Task: estimate the DFT (r2SCAN) result for tetragonal intermetallic ScCu2Co (P4/mmm) (lattice fixed to that of ScIr2Co).
Answer: density of states within about 0.2 eV of the Fermi level 0.707 states/eV per atom, mean Fermi velocity 2.598 10⁵ m/s, spin polarisation near the Fermi level -29.46 % and largest spin moment on one atom 1.074 μB

Task: estimate the TM result for monoclinic intermetallic Ba2MgAgAl4 (C2/m) (uniaxial strain ∥ [010]: +1.6%, transverse dimensions constant).
Answer: density of states within about 0.2 eV of the Fermi level 0.701 states/eV per atom

Task: estimate the DFT (LDA) result for tetragonal intermetallic Ce2Pt4ZnSn3 (P-4m2).
Answer: density of states within about 0.2 eV of the Fermi level 2.538 states/eV per atom, spin polarisation near the Fermi level 69.34 % and largest spin moment on one atom 0.724 μB

Task: estimate the WC result for tetragonal Sr2Pd3ZnGe4 (strontium palladium zinc germanide) (P-4m2) (uniaxial strain ε = +0.5% along [001]).
Answer: density of states within about 0.2 eV of the Fermi level 0.454 states/eV per atom

Q: What does r2SCAN-L give for cubic intermetallic MoNi7 (Fm-3m) (remark: doubtful: the average over energy may be far from the value at the Fermi level itself, and can even change the other way)?
A: The density of states within about 0.2 eV of the Fermi level is 1.189 states/eV per atom.

Q: What does WC give for cubic MgAuSb (magnesium gold antimonide) (F-43m) (biaxially strained by -2% in the (001) plane)?
A: The density of states within about 0.2 eV of the Fermi level is 0.175 states/eV per atom and the mean Fermi velocity is 6.993 10⁵ m/s.

Q: What does DFT-PBEsol give for cubic intermetallic ScAgZnAl (F-43m)?
A: The density of states within about 0.2 eV of the Fermi level is 0.305 states/eV per atom, the mean Fermi velocity is 7.863 10⁵ m/s, the shear modulus (Hill average) is 37.66 GPa, the Young's modulus (Hill average) is 100.4 GPa, the elastic constant C11 is 124.1 GPa and the elastic constant C12 is 88.83 GPa.

Task: estimate the DFT-PBEsol result for tetragonal W7Ge (tungsten germanide) (I4/mmm) (lattice fixed to that of V7Ge).
Answer: density of states within about 0.2 eV of the Fermi level 0.447 states/eV per atom

Q: What does DFT-PBEsol give for tetragonal Ca1 N1 P1 Pb2 (P4/mmm)?
A: The density of states within about 0.2 eV of the Fermi level is 0.375 states/eV per atom.

Q: What does hybrid DFT (HSE06) give for Ti2MoGe6 (C222) (-0.5% biaxial strain in the (001) plane)?
A: The density of states within about 0.2 eV of the Fermi level is 0.245 states/eV per atom, the energy relative to the unstrained cell is 0.797 meV/atom and the mean in-plane stress, positive in tension is -1.723 GPa.

Task: estimate the r2SCAN+rVV10 result for orthorhombic intermetallic Mn5Pd (Amm2).
Answer: density of states within about 0.2 eV of the Fermi level 1.224 states/eV per atom

Q: What does hybrid DFT (HSE06) give for tetragonal ordered NbW0.8Mo0.2 (P4/mmm)?
A: The density of states within about 0.2 eV of the Fermi level is 0.597 states/eV per atom, the shear modulus (Hill average) is 57.83 GPa, the Young's modulus (Hill average) is 161.0 GPa, the elastic constant C11 is 393.9 GPa, the elastic constant C12 is 182.0 GPa and the elastic constant C13 is 174.0 GPa.

Q: What does r2SCAN+rVV10 give for tetragonal ordered CoGa0.8Al0.2 (P4/mmm) (uniaxial strain ε = -1.5% along [110]) (remark: doubtful: the average over energy may be far from the value at the Fermi level itself, and can even change the other way)?
A: The density of states within about 0.2 eV of the Fermi level is 0.532 states/eV per atom.

Q: What does DFT (LDA) give for cubic intermetallic Y2AuMg (Fm-3m) (+2% biaxial (111) strain at constant perpendicular cell length)?
A: The density of states within about 0.2 eV of the Fermi level is 0.906 states/eV per atom and the mean Fermi velocity is 3.212 10⁵ m/s.

Task: estimate the vdW-DF2 result for PdNiGe (P4/nmm).
Answer: density of states within about 0.2 eV of the Fermi level 0.241 states/eV per atom

Task: estimate the OFR2 result for tetragonal Cd4 S1 Se2 Te1 (P4/mmm).
Answer: density of states within about 0.2 eV of the Fermi level 0.139 states/eV per atom

Task: estimate the N12-SX result for MoP2 (P6/mmm).
Answer: density of states within about 0.2 eV of the Fermi level 0.407 states/eV per atom

Task: estimate the TPSS result for tetragonal intermetallic Ti4PtAl5 (P4/mmm).
Answer: density of states within about 0.2 eV of the Fermi level 0.727 states/eV per atom

Q: What does DFT (r2SCAN) give for GaHfZr2N4 (P2/m) (on the lattice of ScHfZr2N4)?
A: The density of states within about 0.2 eV of the Fermi level is 0.326 states/eV per atom, the shear modulus (Hill average) is 107.7 GPa, the Young's modulus (Hill average) is 276.7 GPa, the Poisson's ratio (Hill average) is 0.285, the longitudinal speed of sound in a polycrystal is 6.452 km/s and the transverse speed of sound in a polycrystal is 3.539 km/s.

Task: estimate the rMS-RPBEl result for tetragonal intermetallic Ti2Cu2WRu3 (P4mm) (lattice fixed to that of Ta2Ti2WRu3).
Answer: density of states within about 0.2 eV of the Fermi level 0.669 states/eV per atom

Q: What does r2SCAN+SOC give for NaZnBiSb (I4/mmm)?
A: The density of states within about 0.2 eV of the Fermi level is 0.399 states/eV per atom.

Task: estimate the DFT (LDA) result for orthorhombic intermetallic Ti2ZnGa3 (Cmmm) (uniaxial strain ε = -1% along [100]).
Answer: density of states within about 0.2 eV of the Fermi level 0.457 states/eV per atom

Q: What does DFT (LDA) give for A15 V3Sn (Pm-3n) (-3.6% uniaxial strain along [111], other dimensions held)?
A: The density of states within about 0.2 eV of the Fermi level is 1.511 states/eV per atom.

Q: What does hybrid DFT (HSE06) give for tetragonal intermetallic WNi5Al4 (P4/mmm)?
A: The density of states within about 0.2 eV of the Fermi level is 0.444 states/eV per atom.

Q: What does rVV10 give for tetragonal intermetallic AgSnBi (I4mm)?
A: The density of states within about 0.2 eV of the Fermi level is 0.462 states/eV per atom, the shear modulus (Hill average) is 5.09 GPa, the Young's modulus (Hill average) is 14.77 GPa, the elastic constant C11 is 68.00 GPa, the elastic constant C12 is 45.60 GPa and the elastic constant C13 is 44.46 GPa.

Task: estimate the DFT-PBEsol result for tetragonal BaCu2P2 (barium copper phosphide) (P4/nmm) (+3% biaxial (001) strain at constant perpendicular cell length).
Answer: density of states within about 0.2 eV of the Fermi level 0.407 states/eV per atom and mean in-plane stress, positive in tension 5.458 GPa

Task: estimate the hybrid DFT (HSE06) result for tetragonal CdCuAs (cadmium copper arsenide) (I41md).
Answer: density of states within about 0.2 eV of the Fermi level 0.234 states/eV per atom

Task: estimate the DFT (r2SCAN) result for orthorhombic intermetallic Hf3NbMn4 (Pmmm).
Answer: density of states within about 0.2 eV of the Fermi level 1.018 states/eV per atom

Task: estimate the hybrid DFT (HSE06) result for tetragonal intermetallic BaMn2Sn2 (I4/mmm).
Answer: density of states within about 0.2 eV of the Fermi level 0.123 states/eV per atom and largest spin moment on one atom 4.541 μB

Q: What does DFT-PBEsol give for cubic intermetallic Mo3Al (Fm-3m) (lattice fixed to that of Fe3Al)?
A: The density of states within about 0.2 eV of the Fermi level is 0.518 states/eV per atom and the mean Fermi velocity is 6.308 10⁵ m/s.

Q: What does DFT (r2SCAN) give for tetragonal intermetallic SrMnPb (P4/nmm) (lattice fixed to that of SrMnGe)?
A: The density of states within about 0.2 eV of the Fermi level is 0.536 states/eV per atom, the spin polarisation near the Fermi level is -6.40 % and the largest spin moment on one atom is 3.652 μB.

Task: estimate the hybrid DFT (HSE06) result for orthorhombic intermetallic ScZr2Au3Al3 (Amm2) (lattice fixed to that of ScZr2Cu3Al3).
Answer: density of states within about 0.2 eV of the Fermi level 0.277 states/eV per atom